Computed values

Crystal, Symmetry, System, Theory, net magnetic moment μ [μB/atom]
orthorhombic CoPt3Ni3, "Imm2, #44", with the lattice vectors of CoAu3Ni3, DFT (r2SCAN), 0.81
rhombohedral Mg2Mn3S2Te3, "R3m, #160", -, DFT (PBEsol), 1.48
tetragonal manganese mononitride, "I4/mmm, #139", -, hybrid DFT (HSE06), 0.00
orthorhombic Mn5Co6Ge, "Immm, #71", uniaxially strained by -1% along [001], DFT (PBEsol), 1.74